First-principles data

Crystal; System; Theory; Remark; Result
amorphous Al2O3 bearing 7.2 OH groups per square nanometer; "surface Al atom (bonded to 5 O, and to F of the adsorbate; 1.9 Å below the adsorbate-free surface's top heavy atom) beside intact adsorbed XeF2, adsorbed at an areal density of 0.90/nm²"; r2SCAN ΔSCF on r2SCAN+rVV10 geometries; "its lab check passed, but had no case like this; one small patch, and a learned potential made the glass; the surface is metastable, as it has a lower form; at best metastable, as a reacted form is lower"; "core-level Al 2p3/2 binding-energy shift (relative to the substrate's own line) 0.88 eV; initial-state part of the Al 2p3/2 shift (relative to the substrate's own line) 0.71 eV; final-state (screening) part of the Al 2p3/2 shift (relative to the substrate's own line) 0.17 eV"
AlN(10-10) (clean surface); "surface Al atom (bonded to 3 N, and to N of the adsorbate; 0.1 Å below the adsorbate-free surface's top heavy atom) beside intact adsorbed aniline, adsorbed at an areal density of 1.08/nm²"; HSE06 ΔSCF on r2SCAN+rVV10 geometries; its lab check passed, but had no case like this; core-level Al 2p3/2 binding-energy shift (relative to the substrate's own line) 0.35 eV
RuAl(110) (clean surface); "surface Al atom (bonded to 6 Ru and 3 Al, and to N of the adsorbate; 0.2 Å above the adsorbate-free surface's top heavy atom) beside intact adsorbed ZrCp(NMe2)3, adsorbed at an areal density of 1.00/nm²"; RPBE ΔSCF on r2SCAN+rVV10 geometries; its lab check passed, but had no case like this; core-level Al 2p3/2 binding-energy shift (relative to the substrate's own line) 0.61 eV
NiAl(110) (clean surface); "surface Al atom (bonded to 6 Ni and 4 Al, and to Cl of the adsorbate; level with the adsorbate-free surface's top heavy atom) beside reacted Si2Cl6 (split into Cl5Si2 (on Ni) and Cl (on Al and Ni)), adsorbed at an areal density of 1.08/nm²"; PBEsol ΔSCF on r2SCAN+rVV10 geometries; "its lab check passed, but had no case like this; other products may be lower"; core-level Al 2p3/2 binding-energy shift (relative to the substrate's own line) 0.50 eV